DFT results

According to optB88-vdW//rev-vdW-DF2, the reaction CH3CH2I* → C2H5* + I* on Mo(110) precovered with 1.8 CH2CHCHCH2 per nm² (1.12 nm² cell) (remark: the same calculation in rev-vdW-DF2 missed its lab check on clean surfaces' barriers; the layer has a lower arrangement that the search missed; the saddle is mainly another motion than the bond's breaking; further bonds break past the saddle) has an energy barrier for the surface reaction from the adsorbed initial state of 0.13 eV, an activation barrier for the back reaction starting from separately adsorbed products of 2.12 eV and a change in transition-state energy from the clean surface, with both energies relative to the gas of 0.02 eV.

At the rev-vdW-DF2 level, *NH3 → *NH2 + *H on CH2CHCH2*-precovered Ir(111), 2.9 CH2CHCH2* nm⁻² (lateral cell area: 1.03 nm²) (remark: this method missed its lab check on clean surfaces' barriers) shows an energy barrier for the surface reaction from the adsorbed initial state of 1.12 eV, an activation barrier for the back reaction starting from separately adsorbed products of 1.08 eV, an E_a,app (from the gas-phase reactant) of 0.33 eV and a change in transition-state energy from the clean surface, with both energies relative to the gas of 0.31 eV.

According to optB88-vdW//rev-vdW-DF2, the reaction HCOOH* → HCOO* + H* on Ru(0001) precovered with 1.3 dmpd per nm² (1.59 nm² cell, dmpd: 2,4-dimethylpentadienyl) (remark: the same calculation in rev-vdW-DF2 missed its lab check on clean surfaces' barriers) has an energy barrier for the surface reaction from the adsorbed initial state of 0.20 eV and an activation barrier for the back reaction starting from separately adsorbed products of 1.28 eV.